Calculated properties

compound, symmetry, case, method, remark, E_surf [J/m²]
Nb4GaSb2, I4/mcm, "(101) surface, 6.7 Å film", hybrid DFT (HSE06), doubtful: it includes the strain energy of another functional's geometry, 1.89